crystal  space group  case  theory  E_vac − E_F [eV]
Ir₄Mg₃Ta  P4/mmm  (113)-oriented surface  r²SCAN  4.26
ThSi2  P6/mmm  (20-21) surface  r²SCAN  3.90
Ag₂Ba₂Sn  C2/c  (021)-oriented surface  r2SCAN+rVV10  2.81
AsGeW  C2/m  (110)-oriented surface  GGA-PBEsol  4.92
AlGd₃O  P4/mbm  (100)-oriented surface  r²SCAN  2.82
CdHPd₃  Pm3̄m  (221)-oriented surface  r²SCAN  4.67
C16 NiZr₂  I4/mcm  (100)-oriented surface, spin polarisation off  r²SCAN  3.74
AgMg₂  I4/mmm  (103)-oriented surface  r²SCAN  3.96
Hf₃N₂Ta  Cmcm  (112)-oriented surface  r²SCAN  3.36
CoN₂Zr₄  Cmcm  (023)-oriented surface  r²SCAN  3.62
Fe₁₃Ge₂  P1̄  (131)-oriented surface  r²SCAN  4.71
RuZr₄  I4/m  (120)-oriented surface  r²SCAN  3.59